First-principles data

Q: What does r2SCAN meta-GGA give for ordered Ge-for-Si substitution (1 per 2 Si sites) in silicon (Si) (#227) (neutral SiGe supercell, space group F-43m, (111)[11-2] shear, all other stress components relaxed)?
A: The relative volume change at 21% shear strain is -1.1 %, the relative volume change at 24.5% shear strain is -1.6 %, the relative volume change at 28% shear strain is -2.2 %, the relative volume change at 31.5% shear strain is -2.9 %, the relative volume change at 35% shear strain is -3.7 % and the relative volume change at 38.5% shear strain is -4.4 %.

Q: What does a collision-limit estimate on CCSD(T)//PBE0-D3(BJ) with Lindemann falloff give for the gas-phase reaction CH3CHCHN(CH3)CH3 → CH3CHCHNCH3 + CH3 (remark: not checked against measurements)?
A: The log10 of an upper bound on the rate constant in s⁻¹ at 300 °C, in 100 Pa of N2 is -6.1.

Task: estimate the r2SCAN meta-GGA result for the extrinsic stacking fault on (0001) in Ge (P63/mmc).
Answer: normal displacement across the fault (positive for expansion) -0.072 angstrom

Task: estimate the RPBE ΔSCF on r²SCAN+rVV10 geometries result for a surface Cu atom (bonded to 9 Cu, and to C of the adsorbate; 0.2 Å above the adsorbate-free surface's top heavy atom; one of 2 alike) beside intact adsorbed hexafluorobutadiene on bare Cu(111) surface (θ = 1.14 nm⁻²) (remark: its lab check passed, but had no case like this).
Answer: binding energy Eb of the copper 2p3/2 level with respect to the Fermi energy after calibration to one experimental line 932.84 eV and binding energy offset of the copper 2p3/2 photoemission peak from the substrate's own peak 0.03 eV